Task: estimate the DFT (r2SCAN) result for a two-dimensional (2D) nanosheet of NbAlAs2Br2.
Answer: calculated band gap Eg 0.7 eV

Q: What does DFT-PBE give for CaC2-type YC2 (+3% biaxial strain in the (100) plane)?
A: The density of states within about 0.2 eV of the Fermi energy is 0.282 states/eV per atom, the Fermi-surface average of vF is 8.546 10⁵ m/s, the elastic strain energy is 21.99 meV per atom and the average in-plane stress (tensile positive) is 7.992 GPa.